With DFT (r2SCAN), we obtain for a (100)-oriented surface of In2Te (space group Cmcm) (film thickness 6.5 Å) a work function φ of 4.25 eV. With MS-B86bl, we obtain for a (110)-cut slab of Ta2WCu (ca. 9 Å thick, outermost copper exchanged for platinum) a work function φ of 4.74 eV. Calculations on the (001) surface of Ba2P (space group Fd-3m) (13.1 Å film) with DFT (r2SCAN) yield a work function φ of 2.25 eV. With DFT (PBEsol), we obtain for a (10-10)-oriented surface of YAgAl4Ge2 (space group R-3m) (film thickness 6.1 Å) a work function φ of 4.11 eV. Calculations on a (100)-oriented surface of ordered Mg0.6Zn0.4 (space group Immm) (film thickness 6.6 Å) with DFT (PBEsol) yield a work function φ of 3.94 eV. Calculations on a (100)-oriented surface of TiNi3Al4 (space group I4/mmm) (film thickness 3.9 Å) with HSEsol yield a work function φ of 4.25 eV. With HSE12, we obtain for a (100)-oriented surface of Cr8N (space group P4_2/mnm) (film thickness 16.5 Å) a work function φ of 4.71 eV. With hybrid DFT (HSE06), we obtain for a (110)-oriented surface of Sc3PdO (space group Cmcm) (film thickness 6.4 Å) a work function φ of 2.78 eV. Calculations on the (100) surface of SrMg4Ga2 (space group Cmmm) (9.0 Å film) with hybrid DFT (HSE06) yield a work function φ of 3.27 eV. With hybrid DFT (HSE06), we obtain for a (110)-oriented surface of MnPt3Cu (space group Cmcm) (film thickness 7.6 Å) (remark: not the ground state) a work function φ of 4.84 eV. With HSEsol, we obtain for a (001)-oriented surface of Y5AuTe4 (space group I4/m) (film thickness 9.1 Å) a work function φ of 3.27 eV. Calculations on the (111) surface of Sc6Ga2N (space group Fm-3m) (15.0 Å film) with DFT (r2SCAN) yield a work function φ of 3.83 eV. Calculations on a (100)-oriented surface of PdZrAs2 (space group P4/nmm) (film thickness 7.7 Å) with r²SCAN+D3(BJ) yield a work function φ of 4.64 eV. With vdW-DF3-opt2, we obtain for the (100) surface of Ba4Sr3Ca2 (space group C2/m) (9.0 Å film) a work function φ of 2.53 eV. With WC, we obtain for a (110)-oriented surface of VRuCoGa (space group F-43m) (film thickness 6.2 Å) a work function φ of 4.63 eV. Calculations on the (100) surface of Ti5Cu (space group Cmmm) (6.0 Å film) with DFT (PBEsol) yield a work function φ of 3.91 eV. Calculations on a (11-20)-oriented surface of Ti2Ru4PtAl3 (space group R3m) (film thickness 8.5 Å) with DFT (r2SCAN) yield a work function φ of 4.67 eV. With DFT (LDA), we obtain for a (010)-oriented surface of AgCuNiSn (space group Ama2) (film thickness 8.9 Å) a work function φ of 4.66 eV. With hybrid DFT (HSE06), we obtain for a (001)-oriented surface of Sc2NO (space group C2/c) (film thickness 8.9 Å) a work function φ of 1.67 eV. Calculations on a (101)-oriented surface of Sc2S (space group P4/nmm) (film thickness 10.1 Å) with DFT (LDA) yield a work function φ of 2.90 eV. With DFT (r2SCAN), we obtain for a (001)-oriented surface of La5Ir2 (space group C2/c) (film thickness 3.6 Å) a work function φ of 2.53 eV. Calculations on a (100)-oriented surface of WVO4 (space group P-42_1m) (film thickness 9.4 Å) with DFT (LDA) yield a work function φ of 5.53 eV. With DFT (PBEsol), we obtain for the (110) surface of CrRh2 (space group I4/mmm) (9.4 Å film) a work function φ of 4.88 eV. With DFT (PBEsol), we obtain for a (010)-oriented surface of Y2Sb (space group Pnma) (film thickness 8.6 Å) a work function φ of 3.27 eV.